Computed values

We ran r2SCAN+rVV10 on an S vacancy with added H near the interface of amorphous Al2O3 on monolayer MoS2 (1.5 Å into the monolayer MoS2 from interface 1) (remark: one site in one model; the same calculation in HSE06 missed its lab check) and found that its transition level above valence band of monolayer MoS2 (0/-1) is 1.16 eV.